crystal & symmetry & case & theory & result \\
\hline
CoCu & No. 166 & - & r²SCAN & lattice parameter a 2.497 Å; c lattice constant 49.38 Å \\
ordered SnS0.5Se1.5 & No. 31 & sheet, 1 layer & PET-OMat-S+D3(BJ) (machine-learned potential) & enthalpy of formation -0.3 eV/atom \\
CaHgBr2 (11-20) & No. 166 & 6.2 Å film & rev-vdW-DF2 & VBM depth below vacuum 5.4 eV \\
Mg2ZrTiNi4Bi4 & I-4 & - & PET-OMat-S (machine-learned potential) & enthalpy of formation -0.3 eV/atom \\